First-principles data

According to PBEsol, a neutral As-on-In antisite (site 3 of 3) in In3Ga3As2Sb4 (space group P3m1) (36-atom cell, from the pure elements) has an E_f of 1.48 eV.